Computed values

BiFeO<sub>3</sub> (space group R3c) by r2SCAN meta-GGA (remark: not the ground state) => net magnetic moment μ 0.96 Bohr magnetons per atom; vs measured: BiFeO3 (perovskite): saturation moment per atom = 0.01 μB (in a saturating field, 5 K, weak ferromagnetism of canted antiferromagnet, epitaxial film, SQUID magnetometry)
LaCrC<sub>2</sub> (space group Amm2), at 4 gigapascals by DFT (PBEsol) => net magnetic moment μ 0.30 Bohr magnetons per atom
Fe3GaN (space group Cmcm) by HSE06 hybrid DFT => net magnetic moment μ 1.90 Bohr magnetons per atom
Li<sub>2</sub>CoCrO<sub>4</sub> (space group C2/m), +1% [001] uniaxial strain by DFT (PBEsol) => net magnetic moment μ 0.00 Bohr magnetons per atom
MnCu<sub>5</sub>Sb (space group P4/mmm) by HSE06 hybrid DFT => net magnetic moment μ 0.67 Bohr magnetons per atom
Ti2NbSn (space group P42/mmc) by r2SCAN meta-GGA => net magnetic moment μ 0.44 Bohr magnetons per atom
Zr<sub>2</sub>IrCo (space group R-3m), shear strain of +2.25% between the [110] and [001] directions by DFT (PBEsol) => net magnetic moment μ 0.00 Bohr magnetons per atom
MnPd<sub>4</sub>CuGa<sub>2</sub> (space group P4/mmm), at 6 gigapascals by v2-sregTM => net magnetic moment μ 0.00 Bohr magnetons per atom
Mn3Co4Ga (space group I41/amd) by DFT (PBEsol) => net magnetic moment μ 1.50 Bohr magnetons per atom
BiY<sub>2</sub>FeO<sub>6</sub> (space group R3) by DFT-LDA (remark: not the ground state) => net magnetic moment μ 0.50 Bohr magnetons per atom
MnAu<sub>2</sub>Sn (space group Fm-3m), +1.5% [111] uniaxial strain, lateral dimensions fixed by MS2 => net magnetic moment μ 1.07 Bohr magnetons per atom
Mn<sub>4</sub>SiC<sub>2</sub>As (space group P-6m2) by DFT-LDA (remark: not the ground state) => net magnetic moment μ 0.63 Bohr magnetons per atom